r2SCAN predicts that a F–H defect pair (F_i–H_i) in monoclinic zirconia (P21/c, No. 14) (charge 0, atom: Zr with 7 O at 2.06 to 2.37 Å and 1 F at 2.35 Å, 2.4 Å from the defect) has a ground-state Bader charge of Zr of 2.68 e and a Bader charge difference Δq of Zr (defective minus pristine crystal) of 0.02 e.